First-principles data

Ti diffusion along the Σ11 symmetric tilt grain boundary of fcc Al with boundary plane (332) and tilt axis [1-10] / r²SCAN (remark: this method missed its lab check) / substitutional Ti energy relative to the most stable Ti site there 0.00 eV / energy of the Ti_Al–v_Al pair above the most favourable Ti configuration there 0.52 eV / relative energy of the Ti interstitial or interstitialcy, referenced to the most stable Ti state there 0.55 eV
Ti diffusion along the Σ11 (332)[1-10] symmetric tilt grain boundary in bcc Mo / GGA-PBEsol (remark: the same calculation in r2SCAN missed its lab check) / substitutional Ti energy relative to the most stable Ti site there 0.00 eV / energy of the Ti_Mo–v_Mo pair above the most favourable Ti configuration there 1.74 eV / relative energy of the Ti interstitial or interstitialcy, referenced to the most stable Ti state there 2.20 eV